Within r2SCAN+rVV10, Na4AlNH4 [P3m1] is found to have a calculated density of 1.85 g cm⁻³, an energy relative to competing phases of 31 meV/atom and a cohesive energy Ec of 2.79 eV per atom.